First-principles data

MACE-MPA-0 (machine-learned potential) gives NiRhSc2 (P4/mmm) a ΔH_f of -0.76 eV atom⁻¹.
PBEsol gives GaAl3Mg4As4O4 (P1) a ΔH_f of -1.41 eV atom⁻¹.
PBEsol predicts that ZnSnO2 (I41/amd) has a ΔH_f of -1.05 eV atom⁻¹.
PET-MAD-S 1.6 (machine-learned potential) predicts that W3Rh5 (Amm2) has a ΔH_f of -0.20 eV atom⁻¹.
LDA gives CuSr2O2F2 (I4/mmm) a ΔH_f of -3.01 eV atom⁻¹.
PBEsol predicts that Ti3Ir2NiGa3 (P-62m) has a ΔH_f of -0.77 eV atom⁻¹.
MACE-MPA-0 (machine-learned potential) gives Cu7Pd (Fm-3m) a ΔH_f of -0.05 eV atom⁻¹.
LDA gives ScGaN2 (P4/nmm) a ΔH_f of -1.31 eV atom⁻¹.
PBEsol gives AuPtAg2Ba (I4mm) a ΔH_f of -0.31 eV atom⁻¹.
r2SCAN+D4 predicts that Na2MgSiS4 (I-42m) has a ΔH_f of -1.33 eV atom⁻¹.
r2SCAN gives Hf3MgAs4 (Pm-3m) a ΔH_f of -1.01 eV atom⁻¹.
OFR2 predicts that Ga7N2P4As (R3m) (remark: doubtful: it includes the strain energy of another functional's geometry) has a ΔH_f of -0.30 eV atom⁻¹.